We ran r2SCAN-D4//ωB97X-D3(BJ) on the gas-phase dissociative electron attachment e⁻ + SiFCl2I → SiCl2I⁻ + F (remark: not checked against measurements) and found that its minimum energy thermochemically required for the reaction at 0 K is 3.42 eV.
We ran r2SCAN-D4//ωB97X-D3(BJ) on F-atom loss on electron ionization of gaseous SbHF (products: SbH⁺ + F + 2 e⁻) (remark: not checked against measurements) and found that its minimum energy thermochemically required for the reaction at 0 K is 13.06 eV.
We ran PBE0-D3(BJ)//ωB97X-D3(BJ) on dissociative attachment (e + IrH → Ir⁻ + H, gas phase) (remark: not checked against measurements) and found that its minimum energy thermochemically required for the reaction at 0 K is 1.55 eV.
We ran PBE0-D3(BJ)//ωB97X-D3(BJ) on dissociative ionization of gaseous CrO₂Cl₂ into CrOCl₂ + O⁺ + 2 e⁻ by electron impact (remark: not checked against measurements; the double hybrid and the other functionals disagree) and found that its minimum energy thermochemically required for the reaction at 0 K is 17.37 eV.
When the gas-phase dissociative ionization e⁻ + SiMe(vinyl) → SiMe + C2H3⁺ + 2 e⁻ is calculated with CCSD(T)//ωB97X-D3(BJ) (remark: not checked against measurements), the minimum energy thermochemically required for the reaction at 0 K is 12.26 eV.
When the gas-phase dissociative electron attachment e⁻ + (CF3)2CHOH → CF3CHOH + CF3⁻ (parent molecule: hexafluoroisopropanol) is calculated with r2SCAN-D4//ωB97X-D3(BJ) (remark: not checked against measurements), the minimum energy thermochemically required for the reaction at 0 K is 1.93 eV.
We ran r2SCAN-D4//ωB97X-D3(BJ) on dissociative ionization of gaseous ZrH₂F into ZrH₂ + F⁺ + 2 e⁻ by electron impact (remark: not checked against measurements) and found that its minimum energy thermochemically required for the reaction at 0 K is 24.38 eV.
When the gas-phase ion-pair formation e⁻ + CoCp(OH2) → Co(OH2)⁺ + Cp⁻ + e⁻ is calculated with B2GP-PLYP-D3(BJ)//ωB97X-D3(BJ) (remark: not checked against measurements), the minimum energy thermochemically required for the reaction at 0 K is 7.71 eV.
We ran CCSD(T)//ωB97X-D3(BJ) on the dissociative (e,2e) ionization of gas-phase Ru(CO)₄ to CO⁺ and neutral Ru(CO)₃ (remark: not checked against measurements) and found that its minimum energy thermochemically required for the reaction at 0 K is 15.67 eV.
When the gas-phase dissociative ionization e⁻ + HfHCl2 → HfHCl⁺ + Cl + 2 e⁻ is calculated with r2SCAN-D4//ωB97X-D3(BJ) (remark: not checked against measurements), the minimum energy thermochemically required for the reaction at 0 K is 12.66 eV.
When the OH⁻ + NiCl fragmentation channel in DEA to gaseous NiCl(OH) is calculated with CCSD(T)//ωB97X-D3(BJ) (remark: not checked against measurements), the minimum energy thermochemically required for the reaction at 0 K is 2.16 eV.
When the gas-phase ion-pair formation e⁻ + SiMe2(OH)2 → SiMe(OH)2⁺ + CH3⁻ + e⁻ is calculated with ωB97M-V//ωB97X-D3(BJ) (remark: not checked against measurements), the minimum energy thermochemically required for the reaction at 0 K is 10.26 eV.
We ran PBE0-D3(BJ)//ωB97X-D3(BJ) on the gas-phase dissociative electron attachment e⁻ + GeCl3(OMe) → GeCl2(OMe) + Cl⁻ (remark: not checked against measurements) and found that its minimum energy thermochemically required for the reaction at 0 K is 0.29 eV.
We ran CCSD(T)//ωB97X-D3(BJ) on O-atom loss on electron ionization of gaseous CO₂ (products: CO⁺ + O + 2 e⁻) (remark: not checked against measurements) and found that its minimum energy thermochemically required for the reaction at 0 K is 19.35 eV.
We ran B2GP-PLYP-D3(BJ)//ωB97X-D3(BJ) on the gas-phase dissociative electron attachment e⁻ + HfCp2(NH2)2 → HfCp(NH2)2 + Cp⁻ (remark: not checked against measurements) and found that its minimum energy thermochemically required for the reaction at 0 K is 2.31 eV.
We ran r2SCAN-D4//ωB97X-D3(BJ) on O-atom loss on electron ionization of gaseous AsOCl₂ (products: AsCl₂⁺ + O + 2 e⁻) (remark: not checked against measurements) and found that its minimum energy thermochemically required for the reaction at 0 K is 12.16 eV.
When the gas-phase ion-pair formation e⁻ + SiH2MeCl → SiH2Me⁺ + Cl⁻ + e⁻ is calculated with ωB97M-V//ωB97X-D3(BJ) (remark: not checked against measurements), the minimum energy thermochemically required for the reaction at 0 K is 8.49 eV.
When the gas-phase DEA reaction C₂F₅CN + e⁻ → CF₂CF₂CN⁻ + F (parent molecule: pentafluoropropionitrile) is calculated with PBE0-D3(BJ)//ωB97X-D3(BJ) (remark: not checked against measurements), the minimum energy thermochemically required for the reaction at 0 K is 3.04 eV.
We ran r2SCAN-D4//ωB97X-D3(BJ) on the NH₂⁻ + B(NH₂)₂ fragmentation channel in DEA to gaseous B(NH₂)₃ (remark: not checked against measurements) and found that its minimum energy thermochemically required for the reaction at 0 K is 4.48 eV.
When the process Nb(O)H₂(g) + e⁻ → NbH₂⁺(g, rearranged) + O(g) + 2e⁻ is calculated with PBE0-D3(BJ)//ωB97X-D3(BJ) (remark: not checked against measurements), the minimum energy thermochemically required for the reaction at 0 K is 14.61 eV.
We ran CCSD(T)//ωB97X-D3(BJ) on dissociative ionization of gaseous SiF₄ into SiF₃ + F⁺ + 2 e⁻ by electron impact (remark: not checked against measurements) and found that its minimum energy thermochemically required for the reaction at 0 K is 24.42 eV.
We ran CCSD(T)//ωB97X-D3(BJ) on dissociative ionization of gaseous HCNH into HCN + H⁺ + 2 e⁻ by electron impact (parent molecule: iminomethyl radical) (remark: not checked against measurements) and found that its minimum energy thermochemically required for the reaction at 0 K is 14.31 eV.
We ran PBE0-D3(BJ)//ωB97X-D3(BJ) on the gas-phase ion-pair formation e⁻ + Hf(NMe2)3(OEt) → Hf(NMe2)3⁺ + OEt⁻ + e⁻ (remark: not checked against measurements) and found that its minimum energy thermochemically required for the reaction at 0 K is 8.82 eV.
We ran B2GP-PLYP-D3(BJ)//ωB97X-D3(BJ) on the gas-phase ion-pair formation e⁻ + MoCpBr → MoBr⁺ + Cp⁻ + e⁻ (remark: not checked against measurements) and found that its minimum energy thermochemically required for the reaction at 0 K is 10.23 eV.
We ran r2SCAN-D4//ωB97X-D3(BJ) on the reaction SbCl₂I(g) + e⁻ → SbCl₂⁺(g) + I⁻(g) + e⁻ (remark: not checked against measurements) and found that its minimum energy thermochemically required for the reaction at 0 K is 7.49 eV.
When the gas-phase dissociative ionization e⁻ + SiH3(dmae) → SiH2(dmae) + H⁺ + 2 e⁻ (dmae: 2-dimethylaminoethoxo) is calculated with r2SCAN-D4//ωB97X-D3(BJ) (remark: not checked against measurements), the minimum energy thermochemically required for the reaction at 0 K is 17.21 eV.
We ran ωB97M-V//ωB97X-D3(BJ) on the gas-phase ion-pair formation e⁻ + AsO2F → AsO2⁺ + F⁻ + e⁻ (remark: not checked against measurements) and found that its minimum energy thermochemically required for the reaction at 0 K is 10.96 eV.
When the dissociation of an isolated MoO₂ClI molecule into MoO₂I and Cl⁻ upon capture of a free electron is calculated with ωB97M-V//ωB97X-D3(BJ) (remark: not checked against measurements), the minimum energy thermochemically required for the reaction at 0 K is 0.53 eV.
When dissociative attachment (e + IO → O⁻ + I, gas phase) is calculated with CCSD(T)//ωB97X-D3(BJ) (remark: not checked against measurements), the minimum energy thermochemically required for the reaction at 0 K is 0.83 eV.
When the gas-phase dissociative electron attachment e⁻ + CH2FO → HCHO + F⁻ (parent molecule: fluoromethoxy radical) is calculated with CCSD(T)//ωB97X-D3(BJ) (remark: not checked against measurements), the minimum energy thermochemically required for the reaction at 0 K is -1.60 eV.
We ran r2SCAN-D4//ωB97X-D3(BJ) on the NCO⁻ + ScCl₂ fragmentation channel in DEA to gaseous ScCl₂(NCO) (remark: not checked against measurements) and found that its minimum energy thermochemically required for the reaction at 0 K is 1.88 eV.
We ran r2SCAN-D4//ωB97X-D3(BJ) on the gas-phase dissociative ionization e⁻ + SiCl3(NHMe) → SiCl3⁺ + NHMe + 2 e⁻ (remark: not checked against measurements) and found that its minimum energy thermochemically required for the reaction at 0 K is 12.06 eV.